{"compound": "near-interfacial Al atom occupying one Si site in a stack of SiO₂ on the polar planes of 4H-SiC", "system": "1.3 Å into the amorphous SiO2 from interface 2, the C face, (000-1), of 4H-SiC against SiO2, at a site bonded to 1 C + 3 O", "method": "DFT (r2SCAN)", "remark": "one site in one model; shallow levels aren't counted", "stable charge state at the VBM of 4H-SiC [e]": 0.00, "thermodynamically stable charge state with the Fermi level at the 4H-SiC CBM [e]": -1}